Simulation summary

According to r2SCAN, AgAu6Sb (silver gold antimonide) (Fmmm) has an imaginary part of the interband dielectric function at 3 eV of 8.9 and an imaginary part of the interband dielectric function at 5 eV of 5.5.
At the HSE06 level, Ca4CdF10 (calcium cadmium fluoride) (R-3m) shows a computed minimum vertical gap between the valence and conduction bands of 7.26 eV and a computed fundamental gap including spin–orbit effects of 6.92 eV.
According to r2SCAN+rVV10, PtV2Te6 (C2/m) has a Pt 5d electron count per atom (filled states) of 9.0, a centre of gravity of the occupied Pt 5d states with respect to the Fermi energy of -3.29 eV, a V 3d electron count per atom (filled states) of 4.0, a centre of gravity of the occupied V 3d states with respect to the Fermi energy of -1.80 eV, a Te 5s electron count per atom (filled states) of 1.9 and a centre of gravity of the occupied Te 5s states with respect to the Fermi energy of -11.54 eV.
According to r2SCAN, YFe3Ge2 (yttrium iron germanide) (C2/m) has an electric field gradient (EFG) Vzz at yttrium nuclei of -1.72 ×10²¹ V/m² and an EFG asymmetry (Y) of 0.08.
According to r2SCAN, Ag7Au2In2 (C2/m) has a worst-axis resistivity scaling figure of merit ρ0 × λ of 13.3 ×10⁻¹⁶ Ω m².
At the r2SCAN+rVV10 level, Cu2Te3 (C2/m) shows an imaginary part of the interband dielectric function at 3 eV of 5.9 and an imaginary part of the interband dielectric function at 5 eV of 7.6.
According to r2SCAN, Zr8C5N3 (R-3m) has an electric field gradient (EFG) Vzz at nitrogen nuclei of 0.36 ×10²¹ V/m², an EFG asymmetry (N) of 0.38, a magnitude of CQ(N) of 0.180 MHz and a position of the highest-frequency peak in the nitrogen NQR spectrum of 0.152 MHz.
According to r2SCAN+rVV10 shifted to the HSE06 gap, CdIn2I2Br2 (C2/m) has a long-wavelength refractive index of 2.40, an ε∞ of 5.78, a refractive index at a wavelength of 589 nm of 2.64, a long-wavelength Δn of 0.098, a double refraction for 589 nm light of 0.164 and a direct-transition absorption onset at α = 1 × 10⁴ cm⁻¹ of 2.51 eV.
At the r2SCAN level, SrPd2Si2 (I4/mmm) shows a volume of 18.5 Å^3/atom.
According to r2SCAN, intermetallic La2Y2Au3 (I213) has a volume-normalized absorption cross section of a small nanosphere in water (400–700 nm) of 32 μm²/μm³ and a volume-normalized absorption cross section of a small nanosphere in water (700–1350 nm) of 4.5 μm²/μm³.
At the r2SCAN level, Sc2Ir5AlB2 (scandium iridium aluminum boride) (P4/mbm) shows a shortest Ir–B distance of 2.18 Å, a shortest Ir–Al distance of 2.61 Å and a shortest Sc–B distance of 2.64 Å.
At the r2SCAN+rVV10 level, CuIn4AlSe8 (copper indium aluminum selenide) (P-42m) shows a ΔE(VB1–VB2) of 0.00 eV.
At the r2SCAN level, Ca3Cu2Zn2As4 (calcium copper zinc arsenide) (P-3m1) shows a ΔE(VB1–VB2) of 0.00 eV.
According to r2SCAN, intermetallic Sc2MgPt4In (P4/mmm) has a lightness (L*) of 79, an a* value of 9, a b* of 23 and a chroma C* of 25.
According to r2SCAN, intermetallic SrCa2 (I4/mmm) has a D_calc of 1.96 g/cc.
At the r2SCAN level, L12 ZrRh3 (Pm-3m) shows a ΔHf of -0.74 eV atom⁻¹.
At the r2SCAN+rVV10 level, Cs4Au2BiAs (cesium gold bismuth arsenide) (Amm2) shows a Cs 5p electron count per atom (filled states) of 6.0, a Cs 5p-band center vs. VBM (occupied states) of -9.90 eV, an Au 5d electron count per atom (filled states) of 9.8, an Au 5d-band center vs. VBM (occupied states) of -3.81 eV, a Bi 6s electron count per atom (filled states) of 1.8 and a Bi 6s-band center vs. VBM (occupied states) of -10.17 eV.
At the r2SCAN+U level, MnNa2Si2O6 (Pnnm) shows a ΔHf of -2.66 eV atom⁻¹.
According to r2SCAN, CoNi12Ge3 (cobalt nickel germanide) (P4/mmm) has a bare plasma frequency ωpl of 2.24 eV, a root-mean-square Fermi velocity of 1.82 ×10⁵ m/s, a ρ0 × λ of 22.6 ×10⁻¹⁶ Ω m², a minimum plasma frequency of 1.64 eV, a Drude plasma energy (maximum over directions) of 2.49 eV and a resistivity × MFP along the best axis of 19.0 ×10⁻¹⁶ Ω m².
At the r2SCAN level, BaGdB12 (P4/mmm) shows a volume of 10.4 Å^3/atom.
At the r2SCAN level, intermetallic TiCu4ZnIn2 (P4/mmm) shows a Ti 3d electron count per atom (filled states) of 3.0, a centre of gravity of the occupied Ti 3d states with respect to the Fermi energy of -1.62 eV, a Cu 3d electron count per atom (filled states) of 9.7, a centre of gravity of the occupied Cu 3d states with respect to the Fermi energy of -3.45 eV, a Zn 3d electron count per atom (filled states) of 10 and a centre of gravity of the occupied Zn 3d states with respect to the Fermi energy of -7.86 eV.
At the r2SCAN level, intermetallic Ir4InSn6 (I-42m) shows an electric field gradient (EFG) Vzz at indium nuclei of 9.24 ×10²¹ V/m², an EFG asymmetry (In) of 0.00, a magnitude of CQ(In) of 173 MHz and a position of the highest-frequency peak in the indium NQR spectrum of 28.8 MHz.
According to r2SCAN+U, Co4B6O13 (I-43m) has a magnitude of CQ(B) of 0.135 MHz and a position of the highest-frequency peak in the boron NQR spectrum of 0.067 MHz.
According to r2SCAN, MgCoSi (magnesium cobalt silicide) (Pnma) has a Co 3d electron count per atom (filled states) of 8.1, a centre of gravity of the occupied Co 3d states with respect to the Fermi energy of -1.77 eV, a Si 3p electron count per atom (filled states) of 3.5 and a centre of gravity of the occupied Si 3p states with respect to the Fermi energy of -3.59 eV.
According to r2SCAN, intermetallic RhZnIn (P-62m) has a N(EF) of 0.41 per eV per atom.
At the r2SCAN level, Pd3AgAu4 (I4/mmm) shows a worst-axis resistivity scaling figure of merit ρ0 × λ of 19.0 ×10⁻¹⁶ Ω m².
At the r2SCAN level, Y3RhC4 (yttrium rhodium carbide) (Immm) shows an imaginary part of the interband dielectric function at 0.5 eV of 9.3, an imaginary part of the interband dielectric function at 0.75 eV of 9.3, an imaginary part of the interband dielectric function at 1 eV of 16, an imaginary part of the interband dielectric function at 1.25 eV of 16, an imaginary part of the interband dielectric function at 1.5 eV of 15 and an imaginary part of the interband dielectric function at 2 eV of 18.
At the r2SCAN level, Li8IrO6 (R-3) shows a me* (DOS) of 5.6 mₑ, an effective conduction band density of states (300 K) of 3.3e+20 cm^-3, an energy separation to the next conduction band of the same spin of 2.74 eV, a mh* of 10 mₑ, a density of states effective mass of holes of 16 mₑ and an effective density of states for holes at T = 300 K of 1.6e+21 cm^-3.
At the r2SCAN+U level, BaCo3C4O12 (R3) shows an electric field gradient (EFG) Vzz at barium nuclei of -9.86 ×10²¹ V/m², an EFG asymmetry (Ba) of 0.00, a magnitude of CQ(Ba) of 56.3 MHz, a position of the highest-frequency peak in the barium NQR spectrum of 28.1 MHz, an electric field gradient (EFG) Vzz at cobalt nuclei of 9.36 ×10²¹ V/m² and an EFG asymmetry (Co) of 0.23.
At the r2SCAN+rVV10 level, Na3MnNp2Se6 (sodium manganese neptunium selenide) (C2/m) shows a Se 4p-band center vs. VBM (occupied states) of -2.66 eV.
According to r2SCAN+rVV10, Cs3CeY2Se6 (cesium cerium yttrium selenide) (C2/m) has a Se 4p electron count per atom (filled states) of 4.9 and a Se 4p-band center vs. VBM (occupied states) of -2.75 eV.
At the r2SCAN+U level, Mg14FeVO16 (magnesium iron vanadium oxide) (Pmmm) shows a shortest Mg–O distance of 2.05 Å, a shortest Fe–O distance of 2.08 Å and a shortest V–O distance of 2.12 Å.